DFT results

Compound, Space group, Theory, Volume [Å³ per atom]
Co4PtNi2, "Cm, no. 8", EAM (force field), 12
LiGdS2, "R-3m, no. 166", r2SCAN meta-GGA, 21
Zr8Al3In, Imm2, MACE-MPA-0 (machine-learned potential), 21
Hf3Pt2Se10, C2/m, r²SCAN+D3(BJ), 24